DFT results

V2TlS2 in I4/mmm was studied in GGA-PBE (remark: doubtful), where its DOS within ~0.2 eV of EF equals 0.234 states/eV per atom.

Within r²SCAN+rVV10, B2 YIn in Pm-3m is found to have a DOS within ~0.2 eV of EF of 0.464 states/eV per atom and a mean magnitude of the group velocity on the Fermi surface of 4.807 10⁵ m/s.

Within GGA-PBEsol, Pd in Fm-3m (at 4 GPa) is found to have a DOS within ~0.2 eV of EF of 2.075 states/eV per atom, a mean magnitude of the group velocity on the Fermi surface of 3.024 10⁵ m/s, a modulus of rigidity (Hill average) of 57.87 GPa, a polycrystalline Young's modulus (Hill) of 159.9 GPa, a C11 of 269.9 GPa and a C12 of 202.8 GPa. As measured, Pd (Fm-3m) at ambient pressure has a C11 of 234.1 GPa. As measured, Pd (cubic, Fm-3m) at ambient pressure has a C12 of 176 GPa (single crystal). As measured, Pd (fcc, Fm-3m) at ambient pressure has a shear modulus of 44 GPa and a Young's modulus of 121 GPa (293 K, dynamic).

TaAl3 in Cmmm (in the TaW3 lattice) was studied in LDA, where its DOS within ~0.2 eV of EF equals 0.454 states/eV per atom and its mean magnitude of the group velocity on the Fermi surface equals 6.760 10⁵ m/s.

face-centered cubic Au (pressure: 8 GPa) was studied in PBE+D3, where its DOS within ~0.2 eV of EF equals 0.274 states/eV per atom, its mean magnitude of the group velocity on the Fermi surface equals 13.65 10⁵ m/s, its direction-averaged ωp equals 9.142 eV and its bulk resistivity × MFP, directional mean equals 8.169 10⁻¹⁶ Ω m². As measured, Au (Fm-3m) at ambient pressure has a plasma energy of 8.7 eV.

Within GGA-PBEsol, TaNbGe in P3m1 is found to have a DOS within ~0.2 eV of EF of 0.518 states/eV per atom, a mean magnitude of the group velocity on the Fermi surface of 4.279 10⁵ m/s, a modulus of rigidity (Hill average) of 38.23 GPa, a polycrystalline Young's modulus (Hill) of 106.6 GPa, a C11 of 210.8 GPa and a C12 of 127.6 GPa.

D022 TiAl3 (under uniaxial strain of +1% in the [110] direction) was studied in GGA-PBEsol, where its DOS within ~0.2 eV of EF equals 0.450 states/eV per atom, its mean magnitude of the group velocity on the Fermi surface equals 4.492 10⁵ m/s, its direction-averaged ωp equals 4.208 eV, its bulk resistivity × MFP, directional mean equals 14.33 10⁻¹⁶ Ω m², its total energy per atom referenced to zero strain equals 1.243 meV atom⁻¹ and its σ_uniaxial (tensile > 0) equals 2.594 GPa.

NiCu2Ag in P4/mmm was studied in LDA, where its DOS within ~0.2 eV of EF equals 0.492 states/eV per atom, its modulus of rigidity (Hill average) equals 57.73 GPa, its polycrystalline Young's modulus (Hill) equals 156.9 GPa, its C11 equals 230.1 GPa, its C12 equals 156.5 GPa and its C13 equals 169.8 GPa.

RhPtCuAl3 in P4mm was studied in r²SCAN, where its DOS within ~0.2 eV of EF equals 0.338 states/eV per atom.

Within WC, AuSn2 in Fm-3m is found to have a DOS within ~0.2 eV of EF of 0.534 states/eV per atom and a mean magnitude of the group velocity on the Fermi surface of 9.611 10⁵ m/s.

epsilon-TaN in P-62m was studied in GGA-PBEsol, where its DOS within ~0.2 eV of EF equals 0.096 states/eV per atom, its direction-averaged ωp equals 3.266 eV, its Drude plasma frequency for light polarized in the basal plane equals 3.262 eV, its intraband plasma frequency ωp (E ∥ c) equals 3.276 eV, its bulk resistivity × MFP, directional mean equals 34.35 10⁻¹⁶ Ω m² and its product of resistivity and electron mean free path in the ab plane equals 33.38 10⁻¹⁶ Ω m².

Rh2CuAl in Pmm2 was studied in PW91, where its DOS within ~0.2 eV of EF equals 0.549 states/eV per atom and its mean magnitude of the group velocity on the Fermi surface equals 4.557 10⁵ m/s.

Within GGA-PBE, hexagonal close-packed Lu (under uniaxial strain of -2% in the [0001] direction) is found to have a DOS within ~0.2 eV of EF of 1.615 states/eV per atom, a mean magnitude of the group velocity on the Fermi surface of 3.230 10⁵ m/s, a total energy per atom referenced to zero strain of 3.298 meV atom⁻¹ and a σ_uniaxial (tensile > 0) of -1.894 GPa.

Within r²SCAN, 4H-Ag is found to have a DOS within ~0.2 eV of EF of 0.265 states/eV per atom, a mean magnitude of the group velocity on the Fermi surface of 14.17 10⁵ m/s, a direction-averaged ωp of 9.146 eV, a Drude plasma frequency for light polarized in the basal plane of 9.104 eV, an intraband plasma frequency ωp (E ∥ c) of 9.228 eV and a bulk resistivity × MFP, directional mean of 8.623 10⁻¹⁶ Ω m². In experiments on Ag (Fm-3m), the plasma energy is 9.1 eV (Drude, interband term separate) and the plasma energy is 9 eV.

Within GGA-PBE, AgCuSn2 in P-3m1 is found to have a DOS within ~0.2 eV of EF of 0.360 states/eV per atom and a mean magnitude of the group velocity on the Fermi surface of 10.23 10⁵ m/s.

CuS2 in Pnnm was studied in optB88-vdW, where its DOS within ~0.2 eV of EF equals 0.414 states/eV per atom.